{"formula": "(11-20)-oriented RbGeVCl₆ surface", "sg": "No. 149", "case": "13.0 Å thin film", "xc": "HLE16", "electron affinity χ [eV]": 7.34}
{"formula": "Sc2TiSnN", "sg": "P4/mmm", "case": "O substituting for N, 1 in 6", "xc": "PBEsol", "substitutional energy [eV]": -1.60}